amorphous multicomponent oxide with In, Ga and Zn cations in a mole ratio of 2:1:2, Ga atom (bonded to 6 O; to 5 O without the defect; 2.45 Å from the defect) at interstitial H (charge +1; as a hydroxyl; nearest metals Zn at 2.3 Å, Ga at 2.5 Å, Zn at 2.5 Å, In at 2.7 Å and Ga at 2.9 Å) by LAK on r2SCAN geometries (remark: such values missed their lab check; a learned potential made the glass) => quadrupole coupling C_Q of ⁷¹Ga -12.2 MHz
Sb atom inserted into amorphous Ru80P20, initial guess: largest voids, structure relaxed, mean across sites by r²SCAN (remark: a learned potential made the glass) => Bader charge of Sb (at the easiest hop's saddle) 0.52 e, Bader volume of Sb (at the easiest hop's saddle) 17.2 Å³, magnetic moment of Sb (at the easiest hop's saddle) 0 μB, distance from Sb to its nearest atom (at the easiest hop's saddle) 2.53 Å
monoclinic gallium oxide, Zn–Zr defect pair (ZnGa–ZrGa), charge 0, on the Ga site with 6 O at 1.94 to 2.07 Å, atom: Zn with 6 O at 1.99 to 2.29 Å, part of the defect by r²SCAN => Bader charge of Zn (ground state) 1.38 e
CH2CCH2 adsorbate on the Si termination of NiSi2(111) with an existing CH3 adlayer (5.2 CH3 nm⁻²), 1.15 nm² of surface per periodic cell by rev-vdW-DF2 => shortest bond from adsorbate C to surface Si 1.95 Å, shortest bond from adsorbate C to surface Ni 2.09 Å, C-H bond length within the adsorbate 1.10 Å, C-C bond length within the adsorbate 1.51 Å
monoclinic ZrO2 (space group P21/c), Hf on Zr's site next to Si on Zr's site, charge -1, spin 1/2, about C1 symmetry, nucleus: O with 1 Si at 1.69 Å and 2 Zr at 2.15 Å, 1.69 Å from the atom with the most spin by PBEsol on HSE06 geometries => isotropic ¹⁷O hyperfine coupling a -27.7 MHz, axial ¹⁷O hyperfine coupling b (A∥ = a + 2b) -7.59 MHz, quadrupole coupling eQVzz/h of ¹⁷O 2.13 MHz, net spin on the atom (in its Voronoi cell) 0.047 electrons
β-Ga2O3 (C2/m) with Ce on 1.67% of the Ga sites (6.3×10²⁰ cm⁻³), periodic array of neutral dopants, site beside 6 O, at the undoped r2SCAN lattice, no spin-orbit coupling by LAK on r2SCAN geometries (remark: not checked against measurements; one dopant per cell can't show mixed charge states; dopant states pin the Fermi level, so the carrier count is an estimate) => number of free electrons per dopant 0.24
zinc-blende InP (space group F-43m), Be on In's site next to O on P's site, charge +2, Cs symmetry, local vibrational mode: the 8th highest of 8 found about its light atoms, in a phonon gap by r²SCAN (remark: its lab check passed, but had no case like this) => harmonic wavenumber 214 cm-1, harmonic wavenumber (¹⁸O in place of ¹⁶O at the defect's O) 212 cm-1
Si(110) surface with all other sites capped by H, gain peak (mostly the Si-H stretch of SiH bonded to Si) in the infrared difference spectrum (after less before, reacting groups only, field normal to the surface, 20 cm-1 line width) of the step Si2H5* → SiH* + SiH4(g) (at two bonded surface atoms (Si-Si2H5 and Si-H)), cell covering 1.3 square nanometres by r2SCAN+rVV10 (remark: not checked against measurements; the product may have lower forms) => infrared intensity gained (per cell, as that of one line of the same height) 2.8 km/mol
TaC (space group Fm-3m), free-standing 1.16 nm thick (111) film, 9 atomic layers, both faces Ta-terminated, 300 K, current along [10-1] by RPBE on rescaled r2SCAN geometries (remark: not checked against measurements) => ballistic conductance per width 6.29 G₀/nm, ballistic conductance per cross-sectional area 0.417 ×10¹⁵ S/m², ratio to the bulk's ballistic conductance per area 0.394, ratio to the bulk's conductivity (at the same constant relaxation time) 0.164
β-Si3N4(0001) surface with 6.0 NH2/nm² and 6.0 NH/nm², reaction N-H* + Si2H6 → N-SiH2(SiH3)* + H2 (first ligand exchange), calculated in a cell of 1.50 square nanometers by transition-state theory on HSE06-D3(BJ)//r2SCAN+rVV10 (remark: r2SCAN+rVV10 missed its lab check on barriers) => log10 of the rate of crossing the barrier in s⁻¹ (from the gas at 1 Torr, per free site, 100 °C) -10.5, log10 of the rate of crossing the barrier in s⁻¹ (from the gas at 1 Torr, per free site, 200 °C) -8.0, log10 of the rate of crossing the barrier in s⁻¹ (from the gas at 1 Torr, per free site, 300 °C) -6.4, log10 of the rate of crossing the barrier in s⁻¹ (from the gas at 1 Torr, per free site, 400 °C) -5.2, log10 of the rate constant of crossing the barrier in s⁻¹ (from the adsorbed state, 100 °C) -5.1, log10 of the rate constant of crossing the barrier in s⁻¹ (from the adsorbed state, 200 °C) -1.5
wurtzite GaN (space group P63mc), W on Ga's site, charge +1, spin 1, about C3v symmetry, nucleus: N with 1 W at 1.98 Å and 3 Ga at 1.98 to 1.99 Å, 1.98 Å from the atom with the most spin, mean of 3 alike by HSE => principal ¹⁴N hyperfine value (smallest in size) -1.27 MHz, principal ¹⁴N hyperfine value (middle in size) -2.75 MHz, principal ¹⁴N hyperfine value (largest in size) -4.24 MHz, core-polarization part of the isotropic ¹⁴N hyperfine coupling -0.32 MHz
amorphous SiO2 surface with OH at an areal density of 4.1 nm⁻², C atom (in a molecule with no bond to the surface; bonded to 3 H and Si; one of 3 alike) of intact adsorbed SiMe3F, areal coverage of 0.69 per square nanometer by r2SCAN ΔSCF on r2SCAN+rVV10 geometries (remark: its lab check passed, but had no case like this; one small patch, and a learned potential made the glass; the surface is metastable, as it has a lower form) => core-level C 1s binding energy (from the vacuum level of the adsorbate-free surface, calibrated to one measured line) 289.33 eV